Computed values

Compound  Symmetry  Functional  Formation enthalpy [eV atom⁻¹]
In5P4Sb  Cm  r2SCAN+D3(BJ)-ATM  -0.31
CsNa2F3  Immm  DFT-HSE06  -2.75